DFT results

r2SCAN+rVV10 run on non-crystalline SiO₂ of normal mass density from a bond-switching simulation, reaction Si-O + H2O → Si-OH + H-O of one molecule with one Si-O bond, for cleavage of one 1.62 Å bond selected for a low transition-state energy, where the attacked Si has 4 O neighbors and the departing O has 2 Si neighbors, with an Si–O–Si angle of 122° (remark: this method missed its lab check on reaction energies; the glass is a bond-switching model; the attacked bond doesn't fully break) finished: change in Gibbs free energy on reaction at 1 bar per gaseous species and 25 °C = 0.50 eV, change in Gibbs free energy on reaction at 1 bar per gaseous species and 400 °C = 1.13 eV, change in Gibbs free energy on reaction at 1 bar per gaseous species and 900 °C = 1.93 eV
RPBE on r2SCAN geometries run on TiAlN2 in I41/amd, Ru migration by the vacancy mechanism, an ordered alloy, on N's site, paired with a vacancy of N (remark: the same calculation in r2SCAN missed its lab check; a lower path may be missing) finished: activation energy of diffusion at a fixed vacancy concentration = 2.18 eV
PBE0-D3(BJ)//ωB97X-D3(BJ) run on gas-phase silylation Ir(acac)(cod) + SiH4 → Ir(SiH3)(cod) + Hacac, Hacac: acetylacetone (enol), acac: acetylacetonate, cod: 1,5-cyclooctadiene (remark: not checked against measurements) finished: enthalpy of the singlet transition state for step 2 of 2 relative to the separated reactants at 298 K = 58.9 kJ mol⁻¹
r2SCAN+rVV10 run on clean α-Al₂O₃(0001) slab, surface Al atom (bonded to 3 O, and to C of the adsorbate; 0.4 Å above the adsorbate-free surface's top heavy atom) beside intact adsorbed GaMe3, at a coverage of 0.73/nm² (remark: at best metastable, as a reacted form is lower) finished: minimum Al–O bond length = 1.71 Å, longest Al–O bond length = 1.78 Å, surface–adsorbate Al–C bond length = 2.10 Å
LDA run on bismuth-doped HfO₂, monoclinic P21/c polymorph, 6.25% cation-site substitution, 1.56% of O sites vacant as compensation, fully relaxed, single Hf₃₀Bi₂O₆₃ SQS (remark: not checked against measurements) finished: calculated E_gap (counting any defect levels) = 2.40 eV
B3LYP-D4/C-PCM run on intermediate in the aqueous cleavage of the Si-Br bond of SiH3-Br by water, 3 further explicit waters, in pure water, associative path; at this point: adduct finished: r(Si–Br_leaving) = 2.684 Å, length of the new Si-O bond = 1.855 Å, entering group–reaction centre–leaving group bond angle = 177 degrees
r2SCAN+rVV10 run on Si(CH3)3Cl/MgO(100) (clean surface), coverage 0.71 per nm², reacted: split into SiC3H9 (on O) and Cl (on Mg), 1 Si-Cl bond opened (remark: not checked against measurements; other products may be lower) finished: adsorption energy of the reacted state relative to the gas-phase molecule (negative if exothermic) = -0.95 eV
PBEsol run on CoSi in #198, randomly distributed N interstitials, N_defects/N_sites = 3.1/100 finished: N(E_F) = 0.23 states/(eV atom)
r2SCAN+rVV10 run on (Na, F) co-substituted perovskite SrTiO₃ (1 Na on Sr sites and 1 F on O sites per 4 formula units), lowest-energy configuration in the search, zero-stress geometry, symmetry Cm (remark: not checked against measurements) finished: O-projected weight of the valence band edge = 0.98, fraction of Ti character at the bottom of the conduction band = 0.95
r2SCAN run on amorphous InGaZnO4 (cooled at 3 K/ps), Ga atom (bonded to 5 O; 2.74 Å from the defect) at interstitial H (charge +1; as a hydroxyl; nearest metals In at 2.3 Å, Zn at 2.4 Å, Zn at 2.4 Å, Ga at 2.7 Å and In at 2.8 Å) (remark: not checked against measurements; a learned potential made the glass; includes a lasting rearrangement of the glass; without the cell's charged background, about 0.2 eV higher per unit of positive charge; with the core hole its sign may differ) finished: Ga 1s binding energy shift in the initial-state approximation, relative to the Ga mean in the pristine film = 0.16 eV, Ga 1s BE shift (initial state only, same atom, defective minus pristine) = 0.07 eV
PBE0-D3(BJ) run on gas-phase reaction GeF4(NH2Me) → GeF4 + MeNH2 finished: interatomic distance from germanium to the nitrogen atom of the leaving ligand in the reactant = 2.096 Å, Σ(Wiberg-Mayer bond orders) to the leaving ligand = 0.42, relaxed force constant of the bond that breaks = 102 N/m, net Bader charge on the leaving group in the reactant = 0.19 e, electronic dissociation energy with fragments kept at their geometries in the reactant = 173 kJ mol⁻¹
r2SCAN+rVV10 run on single Ni atom adsorbed on a suspended 2H-MoTe₂ monolayer (remark: the same atoms are lower as another defect; not checked against measurements) finished: neutral defect formation energy referenced to fcc Ni = 1.90 eV
r2SCAN + a Boltzmann size-effect model run on Au₂YSi₂ in #139, single-crystalline, (110) top surface, I ∥ [1-11], specularity parameter p = 0 at all surfaces (remark: not checked against measurements; its bulk resistivity comes from a calculation that missed its lab check) finished: resistivity of a 5 nm wide square wire at 295 K = 47.9 uOhm cm, resistivity of a 10 nm wide square wire at 295 K = 32.9 uOhm cm, resistivity of a 20 nm wide square wire at 295 K = 25.2 uOhm cm
harmonic transition-state theory on optB88-vdW//rev-vdW-DF2 run on the reaction RuF3* → RuF2* + F* on Ru/Si-terminated CsCl-type RuSi(110) (remark: the same calculation in rev-vdW-DF2 missed its lab check on barriers) finished: base-10 logarithm of the forward reaction rate constant in s⁻¹ at 200 °C = 11.1, base-10 logarithm of the forward reaction rate constant in s⁻¹ at 300 °C = 11.5, base-10 logarithm of the forward reaction rate constant in s⁻¹ at 400 °C = 11.8, log10 k_b (s⁻¹ per site, unit coverages) at 300 °C = 6.3
r2SCAN run on Mo in #229, isolated 2.9 nm thick (110) slab, thickness: 13 atomic layers, adsorbate: N (ordered, top side only), coverage: 7.1 atoms/nm² (remark: not checked against measurements) finished: E_ads per N atom (vs. ½ N₂, negative = exothermic, ZPE excluded) = -1.66 eV
optB88-vdW//r2SCAN+rVV10 run on a-Si₃N₄ surface bearing 4.3 NH₂ groups and 4.3 NH groups per nm², MoCl5 adsorbed on a full inhibitor layer of trichloro(propyl)silane (bound by Si(nPr)Cl3 + H* → SiC3H7Cl2* + HCl; 2.6 per nm²), 1.16 nm² periodic slab model (remark: not checked against measurements; one patch of a glass that a learned potential made; the slab has a lower form) finished: E_ads of the molecule (negative = bound) = -0.95 eV
harmonic transition-state theory on r2SCAN+rVV10//rev-vdW-DF2 run on the reaction AlHCl* → AlH* + Cl* on Co(0001) (remark: the same calculation in rev-vdW-DF2 missed its lab check on barriers; the saddle is mainly another motion than the bond's breaking) finished: base-10 logarithm of the forward reaction rate constant in s⁻¹ at 200 °C = 11.6, base-10 logarithm of the forward reaction rate constant in s⁻¹ at 300 °C = 11.7, base-10 logarithm of the forward reaction rate constant in s⁻¹ at 400 °C = 11.8, log10 k_b (s⁻¹ per site, unit coverages) at 300 °C = 8.9
ωB97M-V without VV10//ωB97X-D3(BJ) run on gaseous GaMe2(NiPr2), name: (diisopropylamido)dimethylgallium finished: μ = 0.23 D
harmonic transition-state theory on RPBE//rev-vdW-DF2 run on dissociation of adsorbed CH₂C(O)CHC(CH)O into adsorbed CH₂C(O)CHC(C)O and H on Ru(10-11) finished: base-10 logarithm of the forward reaction rate constant in s⁻¹ at 200 °C = 12.1, base-10 logarithm of the forward reaction rate constant in s⁻¹ at 300 °C = 12.3, base-10 logarithm of the forward reaction rate constant in s⁻¹ at 400 °C = 12.5, log10 k_b (s⁻¹ per site, unit coverages) at 300 °C = 8.2
ωB97M-V//ωB97X-D3(BJ) run on the gas-phase ion-pair formation e⁻ + SiHCl2 → SiCl2⁺ + H⁻ + e⁻ (remark: not checked against measurements) finished: reaction threshold energy from thermochemistry at 0 K = 10.71 eV
PBEsol + Boltzmann transport with a constant relaxation time run on hexagonal Nb₅Ge₃, cell and coordinates from the r²SCAN meta-GGA (remark: the same calculation in r2SCAN missed its lab check on Hall coefficients for a constant mean free path; the mean Hall coefficient's sign depends on the scattering that is assumed) finished: initial slope dρ_H/dB of the ordinary Hall resistivity for B ∥ a at 295 K (negative if electron-like) = 4.13 ×10⁻¹⁰ m³/C, low-field ordinary R_H (295 K, H ∥ c) = -7.04 ×10⁻¹⁰ m³/C, low-field ordinary Hall constant at 295 K, averaged over field directions (positive if hole-like) = 0.409 ×10⁻¹⁰ m³/C
r2SCAN on r2SCAN+rVV10 geometries run on clean Rh(111), surface Rh atom (bonded to 9 Rh, and to N of the adsorbate; 0.1 Å above the adsorbate-free surface's top heavy atom; one of 2 alike) beside intact adsorbed NH2, at a coverage of 1.01/nm² finished: atoms-in-molecules (AIM) charge on Rh in the ground state = 0.12 e, Rh Bader charge (core-hole state, incl. hole charge) = 0.00 e
transition-state theory on ωB97M(2)//PBE0-D3(BJ) run on gas-phase reaction Zr(OtBu)4 + HF → ZrF(OtBu)3 + tBuOH (remark: not checked against measurements; the saddle lies below the separated products; the reactants first form a complex; the barrier from the reactants' complex may be much higher) finished: log10(k′/s⁻¹), with k′ the pseudo-first-order rate constant at 100 Pa co-reactant and 200 °C = 5.3, log10(k′/s⁻¹), with k′ the pseudo-first-order rate constant at 100 Pa co-reactant and 300 °C = 4.5, log10(k′/s⁻¹), with k′ the pseudo-first-order rate constant at 100 Pa co-reactant and 400 °C = 3.9
LAK run on Al_N in an amorphous-Al₂O₃ stack with TiN(001) electrodes on both sides, 1.8 Å from the outermost atomic plane of the electrode at interface 1, coordinated by 1 Al and 5 Ti, 8.6×10¹³ cm⁻² (remark: one site in one model; the defect moves or rebonds away from this site; includes a wider rearrangement of the stack; not checked against measurements) finished: formation energy at the electrode's Fermi level (against fcc Al and N2 molecules) = 6.40 eV